formula; case; functional; remark; result
In-Ga-O in the amorphous phase (In:Ga at. ratio 2:1); "Ga atom (bonded to 5 O; to 4 O without the defect; 2.58 Å from the defect) at an O vacancy holding one H (charge -1; as H on metal; the missing O was bonded to 2 In and 2 Ga; nearest metals In at 1.6 Å, In at 2.0 Å, Ga at 2.2 Å, Ga at 3.0 Å and Ga at 3.3 Å)"; LAK on r2SCAN geometries; "such values missed their lab check; a learned potential made the glass; it may ionize in a larger cell; metals trap two of the electrons, and in HSE06 such forms are almost never as stable as charge +1; includes a lasting rearrangement of the glass"; C_Q(⁷¹Ga) 29.0 MHz
amorphous In-Ga-Zn oxide (In:Ga:Zn = 1:3:6); "Ga atom (bonded to 4 O; 2.96 Å from the defect) at an O vacancy (charge +2; the missing O was bonded to 1 Ga and 3 Zn; nearest metals Zn at 2.0 Å, Zn at 2.5 Å, Zn at 2.8 Å, Zn at 2.8 Å and Ga at 3.0 Å)"; r2SCAN meta-GGA; "such values missed their lab check; a learned potential made the glass; includes a lasting rearrangement of the glass"; "C_Q(⁷¹Ga) -13.5 MHz; EFG asymmetry parameter η 0.39"
Ga-Zn-O in the amorphous phase (Ga:Zn at. ratio 1:1); Ga atom (bonded to 4 O at 1.83 to 1.89 Å), pristine, quenched model 5; HSE06 on r2SCAN geometries; "such values missed their lab check; a learned potential made the glass"; C_Q(⁷¹Ga) 23.9 MHz
amorphous oxide with a metal composition of In:Ga:Zn = 3:1:1; Ga atom (bonded to 4 O at 1.81 to 1.95 Å), pristine, quenched model 6; r2SCAN meta-GGA; "such values missed their lab check; a learned potential made the glass"; "C_Q(⁷¹Ga) 23.2 MHz; EFG asymmetry parameter η 0.82"
In-Ga-O in the amorphous phase (In:Ga at. ratio 1:2); Ga atom (bonded to 5 O at 1.88 to 2.17 Å), pristine, quenched model 5; HSE06 on r2SCAN geometries; "such values missed their lab check; a learned potential made the glass"; C_Q(⁷¹Ga) 25.5 MHz
amorphous In-Ga oxide (In:Ga = 1:5); "Ga atom (bonded to 4 O; 3.33 Å from the defect) at an O vacancy (charge 0; the missing O was bonded to 1 In and 2 Ga; nearest metals Ga at 1.4 Å, In at 2.0 Å, Ga at 2.7 Å, Ga at 2.9 Å and Ga at 3.3 Å)"; LAK on r2SCAN geometries; "such values missed their lab check; a learned potential made the glass"; C_Q(⁷¹Ga) -19.5 MHz
Ga-Zn-O in the amorphous phase (Ga:Zn at. ratio 2:1); "Ga atom (bonded to 4 O and 1 H; to 4 O without the defect; 2.04 Å from the defect) at interstitial H (charge -1; as H on metal; nearest metals Ga at 1.6 Å, Ga at 2.0 Å, Ga at 2.5 Å, Ga at 3.1 Å and Zn at 3.4 Å)"; LAK on r2SCAN geometries; "such values missed their lab check; a learned potential made the glass; usually not the lowest form at this charge"; C_Q(⁷¹Ga) -16.4 MHz
InGaZnO4 quenched into the amorphous state at 3 K ps⁻¹; "Ga atom (bonded to 4 O; 3.11 Å from the defect) at interstitial H (charge -1; as H on metal; nearest metals In at 1.8 Å, Zn at 2.5 Å, Ga at 2.9 Å, In at 3.1 Å and Ga at 3.1 Å)"; LAK on r2SCAN geometries; "such values missed their lab check; a learned potential made the glass; usually not the lowest form at this charge; includes a lasting rearrangement of the glass; the sign means little, as η is near 1"; C_Q(⁷¹Ga) -13.2 MHz
amorphous oxide with a metal composition of In:Ga:Zn = 3:2:1; "Ga atom (bonded to 4 O; 3.05 Å from the defect) at interstitial H (charge -1; as H on metal; nearest metals In at 1.8 Å, Ga at 2.0 Å, Zn at 2.0 Å, Ga at 2.8 Å and Ga at 3.1 Å)"; HSE06 on r2SCAN geometries; "such values missed their lab check; a learned potential made the glass; usually not the lowest form at this charge; the sign means little, as η is near 1"; C_Q(⁷¹Ga) -20.6 MHz
amorphous oxide with a metal composition of In:Ga:Zn = 2:3:1; "Ga atom (neighbours O at 1.81, 1.83, 1.83 and 1.84 Å; nearest metal In at 2.94 Å; 3.94 Å from the defect) at an O vacancy (charge +2; the missing O was bonded to 1 In and 2 Ga; nearest metals Ga at 2.2 Å, In at 2.2 Å, Ga at 2.8 Å, Zn at 3.0 Å and In at 3.1 Å)"; r2SCAN meta-GGA; "such values missed their lab check; a learned potential made the glass"; "C_Q(⁷¹Ga) -15.2 MHz; EFG asymmetry parameter η 0.53"
Ga-Zn-O in the amorphous phase (Ga:Zn at. ratio 1:2); "Ga atom (with a share of the trapped electrons; neighbours O at 1.88, 1.90 and 1.91 Å; nearest metal Zn at 2.42 Å; 4.68 Å from the defect) at interstitial H (charge -1; as a hydroxyl; nearest metals Ga at 2.5 Å, Zn at 2.6 Å, Zn at 2.7 Å, Zn at 2.8 Å and Ga at 2.8 Å)"; HSE06 on r2SCAN geometries; "such values missed their lab check; a learned potential made the glass; metals trap two of the electrons, and in HSE06 such forms are almost never as stable as charge +1"; "C_Q(⁷¹Ga) -13.1 MHz; EFG asymmetry parameter η 0.56"
amorphous Ga2O3; "Ga atom (bonded to 4 O; 3.14 Å from the defect) at an O vacancy (charge +2; the missing O was bonded to 3 Ga; nearest metals Ga at 2.0 Å, Ga at 2.2 Å, Ga at 2.6 Å, Ga at 3.1 Å and Ga at 3.4 Å)"; r2SCAN meta-GGA; "such values missed their lab check; a learned potential made the glass"; "C_Q(⁷¹Ga) 12.2 MHz; EFG asymmetry parameter η 0.38"